According to HSE, Cs₆CdCl₈ in Fm-3m, cubic has a calculated band gap of 5.21 eV. At the r²SCAN level, Sc2ZrCo9 in R-3m shows a calculated band gap of 0.00 eV. According to r²SCAN, Zr₄VZn₃ in P4/mmm, tetragonal has a calculated band gap of 0.00 eV. At the GW (G₀W₀@r2SCAN) level, ordered Hg₀.₅Zn₀.₅Se in Cm, monoclinic shows a calculated band gap of 0.87 eV.